We ran rev-vdW-DF2 on a two-layer WSSe stack with atomic planes S, W, Se, Se, W, S from bottom to top, in the intermediate stacking halfway between AbA BcB and AbA CaC (ε_biaxial = -2%, registry given bottom first, anions in caps) (remark: not checked against measurements; sensitive to the choice of valence shells) and found that its energy relative to AbA BcB stacking is 13.13 meV per unit cell and its interlayer spacing between the facing atomic planes is 3.367 Å.